ordered Zr0.5Ti0.5Se2 in P2/m, #10 by r²SCAN+D3(BJ) -> enthalpy of mixing ΔH_mix from the P-3m1 end members TiSe2 and ZrSe2 20.69 meV per atom